Simulation summary

Crystal, Space group, Theory, Remark, Excess enthalpy over a mechanical mixture of P-3m1 GdScO3 and P-3m1 ScInO3 [meV/atom]
GdSc4In3O12, "P3m1, trigonal", B3LYP, doubtful: it includes the strain energy of another functional's geometry, 13.44